DFT results

rev-vdW-DF2 predicts that SiF2I2 adsorbed on Si-terminated ZrSi2(021) (axes c < a < b) (remark: some starts fell apart, so it may be short-lived) has a shortest interfacial I–Zr bond, adsorbate I to surface Zr of 3.12 Å, a d(F–Si) in the adsorbate of 1.60 Å and a longest intra-adsorbate Si-I bond length of 2.54 Å.